PBE gives GeSi5N8 (space group #82) (-0.8% biaxial strain in the (001) plane) a strain along the (001) plane normal of 0.853 %.

r²SCAN predicts that Hf4ZrN5 (space group #139) (+2% biaxial strain in the (001) plane) has a strain along the (001) plane normal of -0.914 %.

r²SCAN gives PdPb2 (space group #140) (+1.5% biaxial strain in the (001) plane) a strain along the (001) plane normal of -1.358 %.

r²SCAN gives HfAgGa2 (space group P4/mmm) (+3% biaxial strain in the (001) plane) a strain along the (001) plane normal of -2.985 %.

PBEsol gives PX-phase PbTiO3 (+2.25% biaxial strain in the (001) plane) a strain along the (001) plane normal of -1.087 %.

PBE predicts that Cu4InAu3Sn4 (space group #99) (+0.8% biaxial strain in the (001) plane) has a strain along the (001) plane normal of -0.630 %.

PBE predicts that Li2MnCoP2 (space group #115) (+0.5% biaxial strain in the (001) plane) has a strain along the (001) plane normal of -0.402 %.

rev-vdW-DF2 gives SnGeO2 (space group #129) (+1.6% biaxial strain in the (001) plane) a strain along the (001) plane normal of -0.926 %.

PBE predicts that RuPt4 (space group #139) (-0.75% biaxial strain in the (001) plane) has a strain along the (001) plane normal of 0.853 %.

PBE gives Ba2TiSnO6 (space group P4/mmm) (+0.75% biaxial strain in the (001) plane) a strain along the (001) plane normal of -0.514 %.

PBEsol gives HfZr4O10 (space group I4/mmm) (-2.25% biaxial strain in the (001) plane) a strain along the (001) plane normal of 0.936 %.

PBEsol gives Zr2FeBiTe2 (space group P-4m2) (+3% biaxial strain in the (001) plane) a strain along the (001) plane normal of -2.583 %.

PBE gives TiMoN (space group #109) (-1.6% biaxial strain in the (001) plane) a strain along the (001) plane normal of 2.771 %.

PBEsol gives RuPd2NiGe2 (space group P-4m2) (+0.5% biaxial strain in the (001) plane) a strain along the (001) plane normal of -0.537 %.

PBEsol gives CPb3 (space group #115) (+3% biaxial strain in the (001) plane) a strain along the (001) plane normal of -2.445 %.

PBEsol gives Ga2PSb (space group #115) (+3% biaxial strain in the (001) plane) a strain along the (001) plane normal of -2.702 %.